When Rb2MgH4 (Pnma, No. 62) is calculated with r2SCAN, the magnetic moment is 0.00 μB per atom. When MnCrSbO6 (P4_2nm, No. 102) is calculated with r²SCAN+U, the magnetic moment is 0.00 μB per atom. We ran r²SCAN+rVV10 on Li5Yb2SnBi2 (I4mm, No. 107) and found that its magnetic moment is 0.03 μB per atom. We ran PBE on BaMg3Se4 (P6_3/mmc, No. 194) and found that its magnetic moment is 0.00 μB per atom. When Cr3Ir4O14 (P4_2/mnm, No. 136) is calculated with r²SCAN+U, the magnetic moment is 0.00 μB per atom. When K4AuTlSn3 (P1, No. 1) is calculated with r2SCAN, the magnetic moment is 0.00 μB per atom. We ran r²SCAN+D4 on (S3F3)(AsF6) (Cm, No. 8) and found that its magnetic moment is 0.00 μB per atom. When Eu2Rh3Au (R-3m, No. 166) is calculated with r2SCAN, the magnetic moment is 2.17 μB per atom. When Cs2KInP2 (Ibam) is calculated with r2SCAN, the magnetic moment is 0.00 μB per atom. We ran r²SCAN+rVV10 on Be3Sb2 (P42/nmc) and found that its magnetic moment is 0.00 μB per atom. We ran r²SCAN+rVV10 on BaCdPb (P6_3/mmc, No. 194) and found that its magnetic moment is 0.00 μB per atom. We ran r2SCAN on Y2In3N5 (P2_1, No. 4) and found that its magnetic moment is 0.00 μB per atom. When iron orthoniobate (C2/m, No. 12) is calculated with r²SCAN+U, the magnetic moment is 0.00 μB per atom. We ran r2SCAN on Fe4BeB (P4/mcc) and found that its magnetic moment is 1.61 μB per atom. When LiGdPb6 (Fm-3m) is calculated with r2SCAN, the magnetic moment is 0.00 μB per atom. We ran HSEsol on ordered Mg0.8Cd0.2S (I-4, No. 82) and found that its magnetic moment is 0.00 μB per atom. When LaAlH6 (R-3m, No. 166) is calculated with HSE06, the magnetic moment is 0.00 μB per atom. We ran r²SCAN+U on barium cobaltate (Pm-3m, No. 221) and found that its magnetic moment is 0.62 μB per atom. When Sr5Cr3Os3O17 (Cm, No. 8) is calculated with r2SCAN, the magnetic moment is 0.00 μB per atom. When Mn4AsBr5 (Cm, No. 8) is calculated with r²SCAN+U+rVV10, the magnetic moment is 0.00 μB per atom. We ran r2SCAN on Ca2CoOsSi2 (P-4m2) and found that its magnetic moment is 0.00 μB per atom. When Ba3LaSb3 (R3c, No. 161) is calculated with r²SCAN+rVV10, the magnetic moment is 0.00 μB per atom. We ran PBE on LuFe2Si2 (I4/mmm, No. 139) and found that its magnetic moment is 0.00 μB per atom. When PtSnS (Pca2_1, No. 29) is calculated with PBE, the magnetic moment is 0.00 μB per atom.